DFT results

| Compound | Case | Functional | Remark | Formation energy in charge state +2 [eV] |
|---|---|---|---|---|
| peroxide defect formed by hole self-trapping (charge state +2) in amorphous In-Ga-Zn-O (In:Ga:Zn = 2:1:1) | on atoms within a few Å of an O site at the top of the valence band, originally bonded to Ga at 1.94 Å, Zn at 1.95 Å, In at 2.06 Å, Fermi level at the conduction band minimum, against the perfect film | DD-PBE0 | a learned potential made the glass; not checked against measurements, and a related check on crystals missed; one site in one model | 3.50 |